First-principles data

AlMe3 adsorbed on AlN(10-10), with one F on each top Al and one H on each top N, not dissociated, surface concentration 1.08E14 cm-2 | r²SCAN+rVV10 | distortion energy of the surface on adsorption 0.09 eV | deformation energy of the adsorbate 0.20 eV | adsorbate-slab interaction energy, excluding deformation energies -1.25 eV | change in nonlocal dispersion energy on adsorption -0.35 eV
adlayer of NiCp on Ni-terminated δ-Ni2Si(100) (axes b < a < c), 1.57 nm² surface supercell | r²SCAN+rVV10//rev-vdW-DF2 (remark: not checked against measurements) | adlayer formation energy per adsorbate at 5.7/nm², with bulk Ni, gaseous CH₄ and gaseous H₂ as reference states 6.50 eV